Calculated properties

Task: estimate the r2SCAN meta-GGA result for Mn in an interstitial position in 3C-SiC (q = +2, 5 unpaired spins).
Answer: Mn self-force constant (same in all directions) 24.8 eV/Å²